r²SCAN gives ordered Si₀.₅Sn₀.₅ (P3m1, #156) a C33 of 137.7 GPa, a C44 of 35.03 GPa, a VRH Poisson's ratio of 0.230, an empirically estimated Vickers hardness of 6.303 GPa, an aggregate compressional wave velocity V_P of 5.150 km/s and a transverse sound velocity v_t of the polycrystalline aggregate of 3.050 km/s.